Simulation summary

[DFT (r2SCAN)] monoclinic ZrO2 [P21/c], Ge on Zr's site next to Nb on Zr's site, charge -1 (remark: such values missed their lab check): initial-state O 1s binding-energy shift from the perfect crystal (one atom 4.3 Å from the defect's centre) = -0.64 eV, initial-state O 1s binding-energy shift from the perfect crystal (one atom 4.7 Å from the defect's centre) = -0.32 eV